rev-vdW-DF2 predicts that the bond-breaking step RhCl(CO)2* → Rh(CO)2* + chlorine adatom on rhodium (211) with a preadsorbed CO density of 7.5 nm⁻² (1.07 nm² cell) has a Rh-Cl distance in the transition state (breaking bond) of 3.11 Å, a magnitude of the transition state's imaginary frequency (rigid slab) of 36 cm-1, a net Bader charge on the adsorbate in the transition state of -0.37 e and a zero-point correction to the forward barrier of -0.02 eV.

rev-vdW-DF2 gives the formation of Rh(CO)2* and Cl* from RhCl(CO)2* on the Al/Rh-terminated RhAl(110) slab with H preadsorbed at an areal density of 11.9 nm⁻² (1.01 nm² cell) (remark: the barrier may be too high, as the path starts above the reactants' lowest state; the saddle has no imaginary mode on a rigid slab) a Rh-Cl distance in the transition state (breaking bond) of 2.99 Å, a net Bader charge on the adsorbate in the transition state of -0.66 e and a zero-point correction to the forward barrier of -0.02 eV.